Calculated properties

PbCdSe2 (P3m1, #156) by hybrid DFT (HSE06) → calculated energy band gap 1.39 eV
Co4Ga3Pb (P4/mmm, #123) by PET-OMat-S (machine-learned potential) → C11 174.3 GPa, C12 109.3 GPa, C13 79.52 GPa, C33 173.2 GPa, C44 -113.1 GPa
SrHg2P2 (P-3m1, #164) by r2SCAN+rVV10 → calculated energy band gap 0.00 eV
Co4ZnIn3 (P4/mmm, #123) by hybrid DFT (HSE06) → bulk modulus B0 157 GPa
β1-potassium hexafluorouranate(IV) by DFT-PBEsol → net magnetization 0.22 μB per atom
Na3Ba3As2Bi (P-62m, #189), pressurized to 1.5 GPa by SCAN → CBM effective mass 0.25 m0
PdTa2O6 (P4_2/mnm, #136), keeping the NiTa2O6 lattice by hybrid DFT (HSE06) (remark: doubtful: a missing or small moment may come from starting with too little spin, or none) → calculated energy band gap 0.00 eV
3R-Nb2CS2, +1.6% strain applied along the [11-20] axis by mBEEF → electronic density of states near the Fermi level (within about 0.2 eV) 0.314 states/eV per atom